According to PBEsol on HSE06 geometries, Be on Ga's site next to Zn on Ga's site in wurtzite GaN (P63mc) (charge -1, spin 1/2, about C1 symmetry, nucleus: Ga with 4 N at 1.95 to 1.97 Å, 4.59 Å from the atom with the most spin) has a net unpaired spin inside the atomic Voronoi polyhedron of 0.006 electrons.